nickel (Ni) in No. 225, single B-step kink (close-packed step, triangular microfacet) on (111), vicinal model: unreconstructed (13 15 7), interkink distance = 8.6 Å, terrace width = 7.1 Å, Ni site average for coordination 7 within 2.94 Å | GGA-PBEsol | z − z<sub>bulk</sub> (z along the outward normal of the vicinal surface): -0.11 Å | mean signed deviation of bond lengths from their bulk values: -1.9 % | occupied d-band center relative to the Fermi level: -1.71 eV | atomic magnetic moment: 0.74 Bohr magnetons
NiGa in Pm-3m, (111) surface, 16.6 Å slab, relaxed in the 1×1 cell, cut between atomic planes 0.83 Å apart, with Ga outermost on one side and Ni on the other, on the side cut with Ga outermost, for the Ni atom 0.87 Å below the outermost atom | r²SCAN | outward displacement from the ideal bulk position: -0.04 Å | in-plane shift Δr<sub>∥</sub> from the bulk lattice site: 0.00 Å | Bader charge: -0.45 e | minimum Ni-Ga distance: 2.435 Å